| Crystal | Space group | Case | Method | Remark | Result |
|---|---|---|---|---|---|
| SnMoS2Se2 | Pm | 2D form, 1L | PBE+D3(BJ) | - | mean distance to the nearest neighbour 2.493 Å; height between the outermost atoms 3.301 Å; lattice constant a 3.382 Å; lattice constant b 6.355 Å |
| InCu3O2 | R-3m | (0001) facet, 6.5 Å slab | PBEsol | - | mean distance to the nearest neighbour 1.915 Å; distance between the film's outermost nuclei 4.101 Å; shortest distance between two atoms 1.823 Å |
| Sc5InN6 | C2/m | (100) surface, 4.8 Å film | PBEsol | - | mean distance to the nearest neighbour 2.199 Å; distance between the film's outermost nuclei 3.205 Å; shortest distance between two atoms 2.156 Å |
| pyrite-type magnesium ditelluride | Pa-3 | (111) facet, 12.3 Å slab | PBE | - | mean distance to the nearest neighbour 2.827 Å; distance between the film's outermost nuclei 11.76 Å; shortest distance between two atoms 2.742 Å |
| Ag | Fm-3m | (111) surface, 7.0 Å film | PBEsol | - | mean distance to the nearest neighbour 2.853 Å; distance between the film's outermost nuclei 4.649 Å; shortest distance between two atoms 2.853 Å |
| Co2GaAl | P4/mmm | (110) facet, 8.1 Å slab | PBE | - | mean distance to the nearest neighbour 2.450 Å; distance between the film's outermost nuclei 6.569 Å; shortest distance between two atoms 2.407 Å |
| Ta3CN2 | Ama2 | (010) facet, 9.0 Å slab | PBEsol | - | mean distance to the nearest neighbour 2.036 Å; distance between the film's outermost nuclei 8.026 Å; shortest distance between two atoms 1.951 Å |
| Ni3Fe | I4/mmm | (100) surface, 7.0 Å film | PBEsol | - | mean distance to the nearest neighbour 2.410 Å; distance between the film's outermost nuclei 5.160 Å; shortest distance between two atoms 2.402 Å |
| WMo3S8 | Pm | 2D form, 2-layer stack | PBE+D3(BJ) | - | mean distance to the nearest neighbour 2.401 Å; height between the outermost atoms 9.176 Å; mean spacing of the layers 6.035 Å |
| MnPSe3 (manganese phosphorus triselenide) | R-3 | 2D form, 2-layer stack | rev-vdW-DF2 | not the ground state | mean distance to the nearest neighbour 2.323 Å; height between the outermost atoms 9.918 Å; mean spacing of the layers 6.558 Å |
| ReSTe | F-43m | (001) facet, 15.0 Å slab | PBEsol | - | mean distance to the nearest neighbour 2.466 Å; distance between the film's outermost nuclei 13.20 Å; shortest distance between two atoms 2.274 Å |
| hexagonal Laves phase HfCr2 | - | (10-10) facet, 4.3 Å slab | r2SCAN | - | mean distance to the nearest neighbour 2.402 Å; distance between the film's outermost nuclei 2.887 Å; shortest distance between two atoms 2.163 Å |
| TaIrSi | Pnma | (010) facet, 5.7 Å slab | PBEsol | - | mean distance to the nearest neighbour 2.433 Å; distance between the film's outermost nuclei 4.111 Å; shortest distance between two atoms 2.277 Å |
| VPtNi | Imm2 | (010) facet, 3.7 Å slab | PBE | - | mean distance to the nearest neighbour 2.423 Å; distance between the film's outermost nuclei 1.847 Å; shortest distance between two atoms 2.370 Å |
| Co3Fe2Ni | Pmm2 | (110) facet, 4.0 Å slab | PBEsol | - | mean distance to the nearest neighbour 2.364 Å; distance between the film's outermost nuclei 2.157 Å; shortest distance between two atoms 2.331 Å |
| MgCuO2 | I41/amd | (001) surface, 4.5 Å film | LDA | - | mean distance to the nearest neighbour 2.000 Å; shortest distance between two atoms 2.000 Å |